Computed values

crystal & symmetry & system & theory & calculated density [g/cm^3] & atomisation energy per atom [eV/atom] & observed \\
\hline
BiCl3 & Pnma & non-spin-polarized & r²SCAN & 4.72 & 2.68 & BiCl3 (Pna21): density = 4.75 g/cm³ (printed as specific gravity), cohesive energy = 951.2 kJ/mol, or 2.465 eV per atom (298 K, standard enthalpy of atomisation) \\